| compound | symmetry | theory | result |
|---|---|---|---|
| K3TlCe2S6 | C2/m | r²SCAN+rVV10 | formation energy -1.67 eV/atom |
| RhBe | Pm-3m | DFT (r2SCAN) | plasma frequency 8.86 eV; rms Fermi velocity 7.15 ×10⁵ m/s; resistivity times mean free path 5.47 ×10⁻¹⁶ Ω m² |